Calculated properties

Compound, Space group, System, Functional, Remark, Average DOS within approximately ±0.4 eV of the Fermi level [states/eV per atom]
monoclinic Ru₂Pt₅AgAl₇, No. 8, "Al-site Ge (GeAl) (site 4 of 7), sublattice concentration 1/21", OFR2, "doubtful: the cells may differ in a second way, such as a distortion that only some of them made, so their differences needn't come from the stated change", 0.600